Computed values

1. GaSb/In0.3125Ga0.6875As0.75Sb0.25 interface on GaSb(001): HSE06+SOC electron barrier from the first layer into the second layer -0.693 eV, hole barrier from the first layer into the second layer 0.186 eV, calculated band gap of the first layer 0.589 eV, calculated band gap of the second layer 0.0826 eV
2. Zn0.1875Cd0.125Mg0.6875S/MgS0.3125Se0.4375Te0.25 on Zn0.3125Mg0.6875Se(001): HSE06+SOC electron barrier from the first layer into the second layer 0.227 eV, hole barrier from the first layer into the second layer -0.923 eV, calculated band gap of the first layer 3.57 eV, calculated band gap of the second layer 2.88 eV
3. In0.5625Al0.4375As0.875P0.125/InP interface on InP(110): HSE06+SOC electron barrier from the first layer into the second layer -0.194 eV, hole barrier from the first layer into the second layer 0.184 eV, calculated band gap of the first layer 1.39 eV, calculated band gap of the second layer 1.38 eV
4. SrSnO3/SrHfO3 on SrHfO3(001): a dielectric-dependent hybrid+SOC (remark: this method failed a lab check: barrier for electrons) electron barrier from the first layer into the second layer 2.42 eV
5. InGaP (In fraction 0.0625)/GaAsP (P fraction 0.4375) interface on GaAs(001): HSE06+SOC electron barrier from the first layer into the second layer 0.171 eV, hole barrier from the first layer into the second layer -0.169 eV, calculated band gap of the first layer 1.67 eV, calculated band gap of the second layer 1.67 eV
6. InAs/Al0.125Ga0.875Sb on InAs(001): HSE06+SOC electron barrier from the first layer into the second layer 0.989 eV, hole barrier from the first layer into the second layer -0.555 eV, calculated band gap of the first layer 0.300 eV, calculated band gap of the second layer 0.733 eV
7. BaHf0.5Ge0.5O3/Ca0.5Pb0.5Sn0.5Ti0.5O3 interface on Ba0.5Pb0.5Sn0.5Ti0.5O3(001): a dielectric-dependent hybrid+SOC (remark: this method failed a lab check: barrier for electrons) electron barrier from the first layer into the second layer -1.77 eV
8. β-Al0.5In0.25Ga1.25O3/β-Ga2O3 interface on β-Ga2O3(−201): a dielectric-dependent hybrid+SOC electron barrier from the first layer into the second layer -0.281 eV, calculated band gap of the first layer 5.18 eV, calculated band gap of the second layer 5.05 eV
9. InGaP (In fraction 0.5)/In0.3125Al0.6875As0.625P0.375 interface on GaAs(001): HSE06+SOC electron barrier from the first layer into the second layer 0.0175 eV, hole barrier from the first layer into the second layer -0.0330 eV, calculated band gap of the first layer 1.94 eV, calculated band gap of the second layer 1.92 eV
10. GaN/AlN interface on Al0.75Ga0.25N(0001): HSE06+SOC electron barrier from the first layer into the second layer 1.40 eV, calculated band gap of the first layer 3.31 eV, calculated band gap of the second layer 5.50 eV; vs lab value: the interface of AlN with GaN: conduction band offset = 2 eV (in size, (0001) face)
11. GaSb/In0.0625Al0.4375Ga0.5As0.5Sb0.5 interface on GaSb(001): HSE06+SOC electron barrier from the first layer into the second layer 0.0223 eV, hole barrier from the first layer into the second layer 0.341 eV, calculated band gap of the first layer 0.589 eV, calculated band gap of the second layer 0.952 eV
12. InAsP (P fraction 0.375)/InAlP (In fraction 0.75) interface on InAs0.25P0.75(001): HSE06+SOC electron barrier from the first layer into the second layer 0.618 eV, hole barrier from the first layer into the second layer 0.346 eV, calculated band gap of the first layer 0.688 eV, calculated band gap of the second layer 1.65 eV
13. β-Al1.25Ga0.75O3/β-Al0.5Ga1.5O3 on β-Al1.25Ga0.75O3(−201): a dielectric-dependent hybrid+SOC electron barrier from the first layer into the second layer -0.748 eV, calculated band gap of the first layer 6.70 eV, calculated band gap of the second layer 5.70 eV
14. KTaO3/KTa0.75Nb0.25O3 interface on SrTiO3(001): a dielectric-dependent hybrid+SOC (remark: this method failed a lab check: barrier for electrons) electron barrier from the first layer into the second layer -0.247 eV
15. SiGe (Ge fraction 0.40625)/SiGe (Ge fraction 0.53125) interface on Si(001): HSE06+SOC electron barrier from the first layer into the second layer 0.0523 eV, hole barrier from the first layer into the second layer -0.125 eV, calculated band gap of the first layer 0.831 eV, calculated band gap of the second layer 0.758 eV
16. β-Al1.5Ga0.5O3/β-AlGaO3 on β-AlGaO3(001): a dielectric-dependent hybrid+SOC electron barrier from the first layer into the second layer -0.380 eV, calculated band gap of the first layer 6.91 eV, calculated band gap of the second layer 6.35 eV
17. In0.25Al0.25Ga0.5As/AlAs interface on GaAs(001): HSE06+SOC electron barrier from the first layer into the second layer 0.0553 eV, hole barrier from the first layer into the second layer 0.534 eV, calculated band gap of the first layer 1.38 eV, calculated band gap of the second layer 1.97 eV
18. InGaAs (In fraction 0.5625)/In0.75Al0.25As0.625P0.375 interface on InP(001): HSE06+SOC electron barrier from the first layer into the second layer 0.368 eV, hole barrier from the first layer into the second layer 0.266 eV, calculated band gap of the first layer 0.601 eV, calculated band gap of the second layer 1.23 eV
19. AlGaAs (Al fraction 0.1875)/AlGaAs (Al fraction 0.9375) interface on GaAs(110): HSE06+SOC electron barrier from the first layer into the second layer 0.000769 eV, hole barrier from the first layer into the second layer 0.429 eV, calculated band gap of the first layer 1.53 eV, calculated band gap of the second layer 1.96 eV
20. SiGe (Ge fraction 0.875)/AlPSb (Sb fraction 0.1875) interface on AlAs0.5P0.5(110): HSE06+SOC (remark: this method failed a lab check: barrier for electrons) electron barrier from the first layer into the second layer -0.318 eV
21. InAlAs (In fraction 0.4375)/InAlP (In fraction 0.9375) interface on InP(001): HSE06+SOC electron barrier from the first layer into the second layer -0.228 eV, hole barrier from the first layer into the second layer 0.183 eV, calculated band gap of the first layer 1.53 eV, calculated band gap of the second layer 1.48 eV
22. HgMgS (Hg fraction 0.3125)/ZnSSe (Se fraction 0.8125) interface on GaAs(001): HSE06+SOC electron barrier from the first layer into the second layer 0.515 eV, hole barrier from the first layer into the second layer -0.711 eV, calculated band gap of the first layer 2.59 eV, calculated band gap of the second layer 2.40 eV
23. InAsP (P fraction 0.625)/Zn0.3125Mg0.6875S0.25Se0.75 interface on InP(110): HSE06+SOC (remark: this method failed a lab check: barrier for electrons) electron barrier from the first layer into the second layer 0.618 eV
24. ZnO/Mg0.0625Cd0.0625Zn0.875O interface on ZnO(10−10): HSE06+SOC electron barrier from the first layer into the second layer -0.0675 eV, calculated band gap of the first layer 2.47 eV, calculated band gap of the second layer 2.44 eV